Crystal & System & Functional & Mean O–Si distance over 2 neighbors of the defect O atom in a 64-site cell with one k-point [angstrom] & Total spin magnetic moment [μ_B] \\
\hline
zincblende SiGe & Sb substitutional on Si neighboring the O interstitial ($\mathrm{Sb_{Si}}$–$\mathrm{O_{i}}$), ordered alloy, q = -1, point group Cs & r2SCAN & 1.748 & 0 \\